DFT results

* α-cristobalite SiO2(101) with 4.9 single silanols per nm², etch step (*O)3TiF + HF(g) + H2O(g) → (*O)2TiF2···*OH + H2O(g) (HF adding across the Ti-O back bond, with H2O as the proton's relay; Ti in place of the reacting Si atom), 1.63 nm² cell: rev-vdW-DF2//r2SCAN+rVV10 (remark: not checked against measurements; a lower adsorbed state, with the proton already passed, may exist) combined adsorption energy E_ads of both molecules in the pre-reaction complex (negative if favourable) -1.43 eV
* the gas-phase reaction ZrCl3(O2CH) → ZrCl3 + O2CH: ωB97M(2)//PBE0-D3(BJ) (remark: not checked against measurements) reaction enthalpy for bond cleavage at 298 K 511.7 kJ mol⁻¹
* oxygen-vacancy–nitrogen complex near the interface of an amorphous HfO₂ film on amorphous InGaZn₄O₇, 1.0 Å into the amorphous HfO2 from interface 1: TASK (remark: one site in one model; shallow levels aren't counted; a nearby site is lower; a lower state of another sort isn't counted; includes a wider rearrangement of the stack) preferred charge state for a Fermi level at the valence band top of amorphous InGaZn₄O₇ 3 e, equilibrium charge state at EF = EC in a-InGaZn₄O₇ -1 e
* m-HfO₂, In-vacancy pair (In_Hf–V_O), charge 0, spin 1/2, on the O site with 3 Hf at a mean 2.08 Å, about C1 symmetry, nucleus: Hf with 6 O at 1.99 to 2.22 Å, 3.26 Å from the atom with the most spin: PBEsol on HSE06 geometries (remark: this charge is never the stable one; the isotropic part lacks core polarization) isotropic component of the ¹⁷⁷Hf hyperfine tensor 61.5 MHz, dipolar ¹⁷⁷Hf hyperfine coupling constant T (A∥ = a_iso + 2T) 5.23 MHz
* bare α-Al2O3(0001), reaction Al* + WF6(g) → [1 W in Al's place, with 3 F adsorbed]* + AlF3(g) at a top Al atom (originally bonded to 3 O), 1.37 nm² cell: r2SCAN+rVV10 (remark: not checked against measurements; the new atom lies far from the old one's site) ΔE_rxn of the conversion -3.79 eV
* CHC(C)O* dissociation into CCO* and CH* on O-precovered Rh(211) (16.9 O/nm²), 1.07 nm² cell: RPBE//rev-vdW-DF2 (remark: the surface itself rearranges; an adsorbed state may be short-lived; the layer rearranges into a lower form than its reference; the layer has a lower arrangement that the search missed; the layer rearranges into a higher form than its reference, and a lower one may exist; may include a further rebuilding of the surface; the layer is metastable) reverse Ea relative to isolated adsorbed products 1.62 eV
* the reaction IrO(CH2CHCHCH2)* → Ir(CH2CHCHCH2)* + O* on Ir(111): harmonic transition-state theory on r2SCAN+rVV10//rev-vdW-DF2 (remark: the same calculation in rev-vdW-DF2 missed its lab check on barriers) lg(k_fwd/s⁻¹) at 200 °C 7.3, lg(k_fwd/s⁻¹) at 300 °C 8.3, lg(k_fwd/s⁻¹) at 400 °C 9.0, common logarithm of the rate constant of the back reaction in s⁻¹ per site, at 300 °C and unit coverages 8.2
* production of PF₃⁻ plus Mo(PF₃) by dissociative attachment of a free electron to vapor-phase Mo(PF₃)₂: B2GP-PLYP-D3(BJ)//ωB97X-D3(BJ) (remark: not checked against measurements; a ground state's spin is unsure) minimum energy thermochemically required for the reaction at 0 K 2.17 eV
* amorphous In-Ga-Zn oxide (In:Ga:Zn = 1:1:4), O atom (of a hydroxyl; neighbours In at 2.27 Å (which has 6 O), In at 2.32 Å (6 O), In at 2.44 Å (5 O); H at 1.004 Å; 1.0 Å from the defect) at interstitial H (charge -1; as a hydroxyl; nearest metals Ga at 2.5 Å, In at 2.5 Å, In at 2.6 Å, In at 2.7 Å and Zn at 2.8 Å): LAK ΔSCF on r2SCAN geometries (remark: a learned potential made the glass; it may ionize in a larger cell; metals trap two of the electrons, and in HSE06 such forms are almost never as stable as charge +1; includes a lasting rearrangement of the glass; without the cell's charged background, about 0.2 eV higher per unit of positive charge) EB(O 1s) − ⟨EB(O 1s, defect-free film)⟩ 0.61 eV
* an intermediate of the gas-phase ligand exchange ScCl3 + SiH2Cl2 → ScHCl2 + SiHCl3, singlet, with both the old and the new bonds: PW6B95-D3(BJ)//ωB97X-D3(BJ) (remark: not checked against measurements) H − H(separated reactants) at 298 K 37.7 kJ mol⁻¹
* alpha-Ge, substitutional S dopant (S_Ge), at the measured lattice, charge +2, Td symmetry, atom: the defect's S, with 4 Ge as neighbours: RPBE Einstein wavenumber ν̃_E in the stiffest direction with the remaining atoms held fixed (supercell of 64 sites, one k-point) 224 cm-1
* β-Si₃N₄ (0001) surface with NH₂ and NH densities of 6.0 and 6.0 nm⁻², respectively, reaction N-H* + SiH2I2 → N-SiH2I* + HI (first ligand exchange), 1.50 nm² cell: ωB97M-V//r2SCAN+rVV10 (remark: not checked against measurements) E_ads before reaction (negative = bound) -0.69 eV, reaction energy from separated reactants to separated products -0.23 eV, reaction energy from separated reactants to adsorbed products, before desorption -1.07 eV, ΔE_des of the gaseous product 0.84 eV
* the intrinsic stacking fault on (111) in a random zinc-blende Zn0.833Mg0.167Se alloy, without segregation: HSE06 on r2SCAN geometries (remark: the same calculation in r2SCAN missed its lab check) excess energy of the fault per unit area 6.5 mJ/m²
* AlN (10-10) surface, otherwise clean, reaction Cl* + H* → HCl(g) (recombinative desorption) at two bonded surface atoms (Al-Cl and N-H), 1.23 nm² cell: HSE06-D3(BJ)//r2SCAN+rVV10 (remark: r2SCAN+rVV10 missed its lab check on barriers; no saddle was found) reaction barrier 3.59 eV
* the gas-phase dissociative ionization e⁻ + Mg(vinyl)2 → Mg(vinyl)⁺ + C2H3 + 2 e⁻: PBE0-D3(BJ)//ωB97X-D3(BJ) (remark: not checked against measurements) minimum energy thermochemically required for the reaction at 0 K 9.66 eV
* pair of neutral Ne and Re atoms in vacuum, lowest electronic state found, relative to the separate atoms: scalar-relativistic ωB97M-V (remark: not checked against measurements; lacks spin-orbit coupling, which matters here) two-body interaction energy at 2.6 Å separation 0.304 eV, two-body interaction energy at 2.8 Å separation 0.160 eV, two-body interaction energy at 3 Å separation 0.079 eV, two-body interaction energy at 3.25 Å separation 0.026 eV
* an O vacancy near the interface of amorphous Al2O3 on amorphous In3GaZn2O8, 5.1 Å into the amorphous Al2O3 from interface 2, total charge 0, reaction: the O vacancy + H2 → 2 H on its cations: r²SCAN (remark: one path at one site in one model; only H's modes are counted; not checked against measurements) change in forward barrier height due to zero-point energy, for hydrogen -0.052 eV, change in forward barrier height due to zero-point energy, deuterated -0.037 eV, zero-point contribution to the barrier of the back reaction with hydrogen -0.105 eV, zero-point vibrational energy correction to the reverse activation barrier, deuterium isotope -0.075 eV, ZPE(final state) − ZPE(initial state), H isotope 0.054 eV, ZPE(final state) − ZPE(initial state), D isotope 0.038 eV
* surface dissociation step CHCCHC* + * → CCHCC* + H* on Al/Ir-terminated IrAl(110): harmonic transition-state theory on optB88-vdW//rev-vdW-DF2 (remark: the same calculation in rev-vdW-DF2 missed its lab check on barriers; a much lower path may exist) lg(k_fwd/s⁻¹) at 200 °C 0.7, lg(k_fwd/s⁻¹) at 300 °C 3.0, lg(k_fwd/s⁻¹) at 400 °C 4.6, common logarithm of the rate constant of the back reaction in s⁻¹ per site, at 300 °C and unit coverages 4.5
* interstitial Ni in amorphous CaMgSi₂O₆, mean over cells' lowest sites: HSE06 on r2SCAN geometries (remark: not checked against measurements; a learned potential made the glass; an electronic state is unsure; inside a band) (3+/2+) level relative to the valence band maximum -0.52 eV
* Al₀.₆₇Sc₀.₃₃N in the NaCl (B1) structure containing 2.08% calcium and 2.08% hafnium on the metal sites, stress-free, one quasi-random Al30Sc16HfCaN48 cell: HSE06 on r2SCAN+rVV10 geometries (remark: not checked against measurements) valence band edge relative to the wurtzite VBM, with levels aligned at the anions 1.21 eV, ΔCBM vs. wurtzite, anion alignment -1.13 eV
* amorphous 2:2:1 indium-gallium-zinc oxide, Zn atom (bonded to 4 O at 1.89 to 2.02 Å), defect-free, quenched sample 4: r²SCAN (remark: such values missed their lab check; a learned potential made the glass) ⁶⁷Zn C_Q -24.2 MHz, η (EFG) 0.29
* AlMe2Cl adsorbed on TiN(111), with a full layer of O in the places of the next N, coverage 1.08 per nm², intact: r2SCAN+rVV10 (remark: partly dissociated, with a bond stretched by over 18%; an idealized termination; a bond of the surface opens) shortest interfacial Cl-Ti bond, adsorbate Cl to substrate Ti 2.29 Å, shortest interfacial Al-O bond, adsorbate Al to substrate O 1.84 Å, largest change in Al–Cl bond distance upon adsorption 0.545 Å
* Al3Nb in I4/mmm, Cu on Al's site, the 2b Al site, D022 structure: RPBE + defect scattering theory (remark: not checked against measurements; only the initial slope, as a whole at.% may add far less; may not be converged with the cell's size) average residual resistivity per at.% over crystal directions, dilute limit 81.9 μΩ cm per at.%
* gaseous CuH2, name: copper dihydride: binary-encounter-Bethe (BEB) theory on Hartree-Fock orbitals with an ωB97M-V threshold (remark: not checked against measurements; its ionization threshold is unsure; Hartree-Fock's electronic state may differ from DFT's) maximum total electron-impact ionization cross section 4.01 Å², peak position of the electron-impact ionization cross section 74 eV
* interstitial H in amorphous In-Ga-Zn oxide (In:Ga:Zn = 3:2:1), charge +1, as a hydroxyl whose O is bonded to Zn at 2.03 Å, In at 2.23 Å, with the next O 1.85 Å from H: r²SCAN (remark: a learned potential made the glass; this method's wavenumbers just missed their lab check) harmonic O–H bond-stretching wavenumber 3371 cm-1, oxygen–hydrogen bond length 0.985 Å, Bader charge on H 0.60 e
* amorphous In-Ga-Zn oxide (In:Ga:Zn = 4:2:3), O atom (bonded to 1 In, 1 Ga and 1 Zn; 3.18 Å from the defect) at interstitial H (charge +1; as a hydroxyl; nearest metals Ga at 2.3 Å, Zn at 2.4 Å, Ga at 2.8 Å, In at 3.1 Å and Zn at 3.2 Å): r²SCAN (remark: not checked against measurements; a learned potential made the glass; without the cell's charged background, about 0.2 eV higher per unit of positive charge; with the core hole its sign may differ) initial-state O 1s binding energy relative to the average for oxygen in the defect-free film -0.46 eV, defect-induced initial-state shift in the O 1s binding energy of the same atom 0.00 eV
* pair of neutral K and Rh atoms in vacuum, lowest electronic state found, spin-unrestricted: scalar-relativistic ωB97M-V (remark: unlike r2SCAN's) N↑ − N↓ at 0.4 Å separation 0.00
* surface reaction CH₃NC* + O* ⟶ CH₂NC* + OH* on the Ni(111) slab: optB88-vdW//rev-vdW-DF2 (remark: the same calculation in rev-vdW-DF2 missed its lab check) energy barrier measured from the isolated adsorbed reactants 1.20 eV
* amorphous In₂O₃, In atom (bonded to 5 O; 2.14 Å from the defect) at an O vacancy (charge +2; the missing O was bonded to 4 In; nearest metals In at 2.1 Å, In at 2.2 Å, In at 2.3 Å, In at 2.7 Å and In at 3.5 Å): r²SCAN (remark: such values missed their lab check, which had only other elements; a learned potential made the glass; the structure isn't a minimum in HSE06; includes a lasting rearrangement of the glass) C_Q(¹¹⁵In) -175 MHz, η (EFG) 0.26
* Ru(0001) (clean surface), tetrakis(ethylmethylamido)hafnium adsorbed on a full inhibitor layer of ethanol (bound by EtOH → C2H5O* + ½ H2; 5.7 per nm²), less one molecule per cell,, 1.57 nm² cell, gas at 10 Pa: transition-state theory on optB88-vdW//r2SCAN+rVV10 (remark: not checked against measurements; with estimated vibrations) log10(θ) at adsorption-desorption equilibrium for the intact molecule, 250 °C, reactions ignored -8.1
* the reaction CH2CHCH2* → CH2CH* + CH2* on Ni-terminated δ-Ni2Si(100) (axes b < a < c): RPBE//rev-vdW-DF2 activation energy (Ea) relative to the adsorbed reactant state 1.32 eV
* chlorine substituting for oxygen in amorphous indium gallium zinc oxide (In:Ga:Zn = 2:1:1), at an O site originally bonded to Ga at 1.83 Å, Ga at 1.84 Å, Zn at 2.03 Å, Fermi level at the conduction band minimum, against ½Cl2 and ½O2: r²SCAN (remark: a learned potential made the glass; not checked against measurements; one site in one model) formation energy at charge +1 1.86 eV, formation energy at charge -1 3.78 eV